* rutile SnO2, pair made of a Sb substitutional on Sn and an Al substitutional on Sn, charge +1, spin 1/2, about C1 symmetry, nucleus: Sn with 6 O at 2.03 to 2.22 Å, 2.22 Å from the atom with the most spin, the higher in isotropic coupling's size of 2 such: r2SCAN on HSE06 geometries (remark: the isotropic part lacks core polarization) Fermi contact term of the ¹¹⁹Sn hyperfine interaction 123 MHz, anisotropic ¹¹⁹Sn hyperfine coupling constant b (A∥ = a + 2b) 5.99 MHz
* ZnGaInO4 (P2/m), pair made of a Zn antisite on the Ga site and a Sn substitutional on Ga, Ga and Zn ordered in rows, charge +1, spin 1/2, about C1 symmetry, nucleus: Sn with 5 O at 1.97 to 2.06 Å, part of the defect, 4.03 Å from the atom with the most spin: DD-PBE0 on HSE06 geometries (remark: the isotropic part lacks core polarization) Fermi contact term of the ¹¹⁹Sn hyperfine interaction 19.4 MHz, anisotropic ¹¹⁹Sn hyperfine coupling constant b (A∥ = a + 2b) -0.49 MHz
* monoclinic HfO2 (P21/c), pair made of a Sn substitutional on Hf and a Mg substitutional on Hf, charge -1, spin 1/2, about C1 symmetry, nucleus: Sn with 7 O at 2.04 to 2.36 Å, part of the defect, 2.21 Å from the atom with the most spin: PBEsol on HSE06 geometries (remark: this charge is never the stable one; the isotropic part lacks core polarization) Fermi contact term of the ¹¹⁹Sn hyperfine interaction 157 MHz, anisotropic ¹¹⁹Sn hyperfine coupling constant b (A∥ = a + 2b) 3.58 MHz
* α-quartz SiO2 (P3221), pair made of a Sn substitutional on Si and a Hf substitutional on Si, charge +1, spin 1/2, about C1 symmetry, nucleus: Sn with 4 O at 1.90 to 2.01 Å, part of the defect, 2.01 Å from the atom with the most spin: r2SCAN on HSE06 geometries (remark: the isotropic part lacks core polarization) Fermi contact term of the ¹¹⁹Sn hyperfine interaction 428 MHz, anisotropic ¹¹⁹Sn hyperfine coupling constant b (A∥ = a + 2b) 12.4 MHz